Calculated properties

* Pca2₁ Hf0.75Zr0.25O2 with 12.5% Y on cation sites, compensated by vacancies on 3.12% of O sites, cell and ions relaxed to zero stress, single Hf21Zr7Y4O62 SQS cell, single-domain state, 1 along the long axis, 3 along P measured from the fluorite phase: DFT-r2SCAN (remark: not checked against measurements) elastic constant C44 77 GPa, elastic constant C55 61 GPa, elastic constant C66 101 GPa
* MgZn7Se8 [F-43m], Pt on Zn's site, an ordered alloy, on the 4b site with 4 Se neighbours at a mean 2.47 Å: r²SCAN with HSE06 band edges (remark: spin-orbit coupling matters here, and is left out; less sure for a partly filled d or f shell; a charge may not be stable; the host's gap may be too narrow) transition level above valence band (-1/-2) 2.25 eV, transition level below conduction band (-1/-2) 0.25 eV
* single O atom inserted into amorphous MoN, one cell, ground-state site, nearby Mo at 2.11, 2.12, 2.12 and 2.15 Å: DFT-r2SCAN (remark: a most stable site has a host atom moved to another place, and a lower one may have been missed; a learned potential made the glass) vibrational frequency of O in the fixed host (lowest of three modes) 393 cm⁻¹, vibrational frequency of O in the fixed host (middle of three modes) 458 cm⁻¹, vibrational frequency of O in the fixed host (highest of three modes) 515 cm⁻¹
* amorphous MgAl2O4, reaction Al-O + HF → Al-F + H-O of one molecule with one Al-O bond, at one 1.77 Å bond picked as typical, with the attacked Al bonded to 4 O, and the leaving O to 1 Al and 3 Mg at angles of 104°, 115° and 128° to the bond, in the product: r²SCAN+rVV10 (remark: a learned potential made the glass; other bonds change too; the molecule falls apart with no barrier; the attacked bond doesn't fully break) Bader charge of the attacked Al 2.49 e, Bader charge of the leaving O -1.49 e, Bader charge of the molecule's F -0.92 e, Bader charge of the transferred H 0.62 e
* HBr adsorbed on amorphous Ta2O5 with 4.7 OH per nm², coverage 0.79 per nm², intact: RPBE-D3//r²SCAN+rVV10 (remark: not checked against measurements; one small patch, and a learned potential made the glass; the surface is metastable, as it has a lower form; at best metastable, as a reacted form is lower in r2SCAN+rVV10) adsorption energy (negative if bound) -0.53 eV
* one Sr atom on free-standing monolayer InSe with one Se vacancy in the upper face: HSE06+rVV10 on r²SCAN+rVV10 geometries (remark: the same calculation in r2SCAN+rVV10 missed its lab check; a lower state that displaces an atom of the sheet isn't counted) binding energy (at its deepest site, against the free atom, positive if bound) 3.08 eV, energy relative to an adatom on the pristine sheet (at its deepest site) -1.83 eV
* θ-Al2O3 [C2/m], Si on Al's site, on the Al site with 4 O neighbours at a mean 1.77 Å, net spin 0 μB at charge +1 and 1 μB at charge 0: DD-r²SCAN (remark: one charge is never the lowest (negative U)) transition level above valence band (+1/0) 7.50 eV, transition level below conduction band (+1/0) 1.15 eV
* cyclo[CH(SiI3)CHCHCHCH] adsorbate on the Si/Ti-terminated (131) surface of C54-phase TiSi2 (axis setting a < b < c): optB88-vdW//rev-vdW-DF2 (remark: the same calculation in rev-vdW-DF2 missed its lab check on binding energies; some starts fell apart, so it may be short-lived) harmonic free energy of adsorption at 10 Pa (200 °C) -0.90 eV, harmonic free energy of adsorption at 10 Pa (300 °C) -0.59 eV, harmonic free energy of adsorption at 10 Pa (400 °C) -0.28 eV
* the reaction CH3NH2* → CH2NH2* + H* on Al-terminated NiAl(100): r²SCAN+rVV10//rev-vdW-DF2 (remark: the same calculation in rev-vdW-DF2 missed its lab check) activation barrier from the adsorbed reactant 1.24 eV, energy of the transition state relative to the gas-phase reactant -0.36 eV
* aqueous cleavage of the Al-O bond of Al(OH)2(H2O)-OSi(OH)3 (a cluster model of a silicate of Al) by acetic acid, explicit solvation by 3 further H2O, 1 mol dm⁻³ etchant, mechanism in which the metal first coordinates the new ligand: r²SCAN-D4/SMD//B3LYP-D4 (remark: this method missed its lab check; includes the metal's uptake of water; the metal may hold too few waters; forms with a further bridge, which can be much lower, were left out) Gibbs energy of the product complex relative to the separated reactants (25 °C) -17.4 kJ/mol
* W/o-Hf0.5Zr0.5O2/W stack in short circuit ((001)-oriented Pca2_1 film, (110)-oriented metal), 8 cation planes thick, ordered alloy, bcc W strained to fit the film, abrupt single-domain model, polarization counted from cubic fluorite, with Mo in place of all the outermost cations and 1 O added for each outermost cation at its top interface, polarized toward the top interface: r²SCAN+rVV10 (remark: not checked against measurements) out-of-plane electric field in the film (negative if it opposes the polarization) 3.7 MV/cm
* α-cristobalite SiO2(101) with 4.9 NH2 per nm², reaction N-H* + WF6 → N-WF5* + HF (first ligand exchange), 1.63 nm² cell: r²SCAN+rVV10 (remark: this method missed its lab check on barriers; the surface is metastable, as it has a lower form) activation barrier (from the adsorbed state) 0.68 eV, transition-state energy (relative to the separated reactants) -0.25 eV, reverse barrier (from an intermediate) 0.47 eV, overall barrier (largest rise from any state to a later one, desorption included) 1.24 eV
* α-gallium(III) nitride, B–Be defect pair (B_Ga–Be_i), charge +1, spin 1/2, about Cs symmetry, nucleus: Ga with 4 N at 1.93 to 2.04 Å, 3.25 Å from the atom with the most spin, mean of 2 alike: PBEsol on HSE06 geometries (remark: this charge is never the stable one; the isotropic part lacks core polarization) isotropic ⁶⁹Ga hyperfine coupling a 51.5 MHz, axial ⁶⁹Ga hyperfine coupling b (A∥ = a + 2b) 1.80 MHz
* the aqueous cleavage of the Si-O bond of Si(CH3)2-O in the ring Si(CH3)2O(SiH2O)3 (a cluster model of a low-k organosilicate) by HF with H3O⁺, 3 further explicit waters, etchant at 1 mol/L, its parts already together, direct path with no adduct: ωB97M-V/SMD//B3LYP-D4 (remark: this method missed its lab check; the change with temperature is unreliable) Gibbs energy barrier at 80 °C (largest rise from the reactants or any minimum reached first) 98.4 kJ/mol, log10 of the Eyring rate per bond in s⁻¹ (80 °C, 1 mol/L of preassociated etchant) -1.7
* layered hexagonal AlN co-doped with 16.7 cat% Zn and 16.7 cat% Ti, held flat, on a wurtzite-phase (0001) template at -3% epitaxial strain, single quasirandom Al32Zn8Ti8N48 supercell: r²SCAN+rVV10 (remark: not checked against measurements) energy relative to the wurtzite film 564.9 meV per formula unit
* Ti(OiPr)4 adsorbed on W(110), with half a layer of O in threefold hollows (2×1), coverage 0.59 per nm², intact: r²SCAN+rVV10 shortest bond from adsorbate O to surface W 2.12 Å, shortest bond from adsorbate Ti to surface O 2.10 Å, largest change in Ti-O bond length on adsorption 0.197 Å, largest change in C-O bond length on adsorption 0.055 Å, largest change in C-H bond length on adsorption 0.024 Å
* the reaction Ru(acac)3* → Ru(CH3C(O)CHC(CH2)O)(acac)2* + H* on Ru(0001) precovered with 5.7 CO per nm², 1.59 nm² cell, acac: acetylacetonate: harmonic transition-state theory on optB88-vdW//rev-vdW-DF2 (remark: the same calculation in rev-vdW-DF2 missed its lab check on clean surfaces' barriers; any barrier to entering the layer is left out; may be too fast, as any rise to the separated fragments isn't counted) log10 of the reaction probability per collision from the gas (300 °C, if the layer doesn't block it) 0.0
* monoclinic zirconium oxide, Nb–Sc defect pair (Nb_Zr–Sc_Zr), charge -1, spin 1/2, about C1 symmetry, nucleus: Sc with 7 O at 2.07 to 2.32 Å, part of the defect, 3.87 Å from the atom with the most spin: PBEsol on HSE06 geometries net spin on the atom (in its Voronoi cell) 0.007 electrons
* pre-reactive complex in the gas-phase insertion reaction of InF3 with SiHCl to give In(SiHClF)F2, total electron spin 0: ωB97M-V//ωB97X-D3(BJ) (remark: not checked against measurements) enthalpy at 298 K relative to the separated reactants -171.1 kJ/mol
* amorphous In-Ga oxide (In:Ga = 1:5), Ga atom (bonded to 4 O; 3.19 Å from the defect) at an O vacancy (charge +2; the missing O was bonded to 4 Ga; nearest metals Ga at 2.1 Å, Ga at 2.3 Å, Ga at 2.4 Å, Ga at 2.7 Å and Ga at 3.1 Å): LAK on r²SCAN geometries (remark: such values missed their lab check; a learned potential made the glass; includes a lasting rearrangement of the glass; the sign means little, as η is near 1) quadrupole coupling C_Q of ⁷¹Ga 20.4 MHz
* an O vacancy near the interface of amorphous HfO2 on monolayer WS2, 4.3 Å into the amorphous HfO2 from interface 2, at a site bonded to 4 Hf: HISS (remark: one site in one model; one charge is only metastable; includes a wider rearrangement of the stack; not converged with the cell's size; a lower structure may be missing; the same calculation in HSE06 missed its lab check) transition level above valence band of monolayer WS2 (+2/+1) 3.23 eV, transition level above valence band of monolayer WS2 (+2/0) 3.02 eV
* elementary reaction SiH3Cl* → SiH3* + Cl* on Si-terminated WSi2(112) (tetragonal phase) at a preadsorbed Si coverage of 14.5 nm⁻², surface cell area 1.24 nm²: r²SCAN+rVV10//rev-vdW-DF2 (remark: the same calculation in rev-vdW-DF2 missed its lab check on clean surfaces' barriers; the surface itself rearranges; the layer rearranges into a lower form than its reference; an adsorbed state may be short-lived; the search may have missed a lower arrangement of the layer) activation barrier from the adsorbed reactant 0.58 eV
* cubic yttrium(III) oxide, Si–vacancy defect pair (Si_Y–V_O), charge state -3, C1 symmetry: HSE06 at r²SCAN's lattice bond length Si-O (at the defect) 1.769 Å
* gaseous Ho2C30H54O12 in the saturated vapor over solid Ho(O2CtBu)3, chain structure, space group P63/m, an ordered model of a disordered crystal: rev-vdW-DF2 (remark: this method missed its lab check on differences between like compounds; melting and decomposition are ignored; this method overstates metal-organics' vapor pressures, on average over tenfold; the volume may be wrong, to judge by measurements; a very soft mode may overstate the entropy and pressure; this functional's sublimation energies depend on the pseudopotentials) mole fraction (at the temperature where the vapor pressure is 1 Torr) 0.047